Task: estimate the r2SCAN meta-GGA result for intermetallic La3Zn8In3 in Immm, orthorhombic.
Answer: stiffness matrix element C11 130 GPa, stiffness matrix element C12 55.3 GPa, stiffness matrix element C13 27.1 GPa, stiffness matrix element C22 87.4 GPa, stiffness matrix element C23 51.7 GPa and stiffness matrix element C33 124 GPa

Q: What does r2SCAN meta-GGA give for SrCoC (strontium cobalt carbide) in P2_1/c, monoclinic?
A: The stiffness matrix element C11 is 97.4 GPa, the stiffness matrix element C12 is 50.8 GPa, the stiffness matrix element C13 is 69.1 GPa, the stiffness matrix element C22 is 162 GPa, the stiffness matrix element C23 is 98.6 GPa and the stiffness matrix element C33 is 190 GPa.

Q: What does r2SCAN meta-GGA give for Pd15P2 (palladium phosphide) in R-3, rhombohedral?
A: The stiffness matrix element C11 is 204 GPa, the stiffness matrix element C12 is 146 GPa, the stiffness matrix element C13 is 138 GPa, the stiffness matrix element C33 is 210 GPa, the stiffness matrix element C44 is 43.1 GPa and the stiffness matrix element C14 is 19.9 GPa.

Task: estimate the r2SCAN meta-GGA result for La3ZnSi3 (lanthanum zinc silicide) in Imm2, orthorhombic.
Answer: stiffness matrix element C44 43.9 GPa, stiffness matrix element C55 42.9 GPa and stiffness matrix element C66 68.1 GPa